Calculated properties

When Mg2ScZrAu2Ag2 (P-4m2) is calculated with vdW-DF3-opt2, the DOS within ~0.2 eV of EF is 0.609 states/eV per atom.